DFT results

- amorphous LaAlO3, reaction Al-O + CH3OH → Al-OCH3 + H-O of one molecule with one Al-O bond, at one 1.78 Å bond picked for a low transition state and for a low product, with the attacked Al bonded to 4 O, and the leaving O to 3 Al and 1 La at angles of 91°, 92° and 175° to the bond: PBE0-D3(BJ) on r2SCAN+rVV10 geometries (remark: the same calculation in r2SCAN+rVV10 missed its lab check on reaction energies; a learned potential made the glass; other bonds change too; the search is unsure in glasses with a metal; the attacked bond doesn't fully break) reaction energy ΔE referenced to the isolated molecule and the bare glass, negative if favorable -0.61 eV
- Ge(111) with one Br on each top Ge atom, etch step (*Ge)2GeBr2 + F(g) → (*Ge)GeBr2F + *Ge• (F• breaking the Ge-Ge back bond; once the site has reacted with 1 Br2), 1.25 nm^2 surface supercell: r2SCAN+rVV10 (remark: not checked against measurements; an adsorbed atom starts beneath the surface; includes the strain of a crowded layer; other bonds change too) reaction energy from the separated reactants to the product -5.15 eV
- reaction CH2C* → CH2* + C* on Al/Cu-terminated η2-CuAl(001) (axes b < c < a): optB88-vdW//rev-vdW-DF2 (remark: not checked against measurements) reaction energy E_rxn, non-interacting separate adsorbates 0.19 eV
- reaction Ru(dmbd)(CO)3* → Ru(CH3C(CH2)C(CH2)CH2)(CO)3* + H* on Ru(10-15), dmbd: 2,3-dimethylbutadiene: r2SCAN+rVV10//rev-vdW-DF2 (remark: this method puts whole depositions too far uphill) reaction energy E_rxn, non-interacting separate adsorbates -0.27 eV
- cyclo[C(CH2CH3)CH(O)CHCHCH]_ad + O_ad → cyclo[C(CHCH3)CH(O)CHCHCH]_ad + OH_ad on the (100) surface of Rh: RPBE//rev-vdW-DF2 (remark: not checked against measurements) reaction energy E_rxn, non-interacting separate adsorbates -0.20 eV
- Si(111) with one Cl on each top Si atom, etch step F(g) → F (on the site's own Si), with none of the surface's bonds parted (the first reaction of F• near the Si-Si back bond of (*Si)3SiCl), 1.15 nm^2 surface supercell: rev-vdW-DF2//r2SCAN+rVV10 (remark: not checked against measurements; its electronic state is in doubt) reaction energy from the separated reactants to the product -3.24 eV
- reaction TiCp2* → Ti(Cp)* + (Cp)* on Si/Ti-terminated Ti5Si3(0001): rev-vdW-DF2 (remark: this method puts whole depositions too far uphill; the program warned about an electronic state) reaction energy E_rxn, non-interacting separate adsorbates -0.21 eV
- a-Si2N2O with coverages of 1.7 nm⁻² for NH2, 3.4 nm⁻² for OH and 3.4 nm⁻² for NH, etch step (*NH)2(*O)Si(OH) + HF(g) + HF(g) → (*NH)2(*O)SiF + HF(g) + H2O(g) (HF replacing OH, with a second HF as the proton's relay), Si site, starting coordination 2 O (1.62, 1.66 Å) + 2 N (1.70, 1.73 Å), rupture of the 1.62 Å bond, lateral cell area 1.18 nm²: rev-vdW-DF2//r2SCAN+rVV10 (remark: not checked against measurements; its edge-sharing tetrahedra may be unusually reactive; one patch of a glass that a learned potential made; one site of one small amorphous model; the surface is metastable, as it has a lower form) reaction energy ΔEr (free reactants → free products) -0.25 eV, energy of reaction from infinitely separated reactants to surface-bound products prior to desorption -1.01 eV, total desorption energy of the two gaseous products 0.76 eV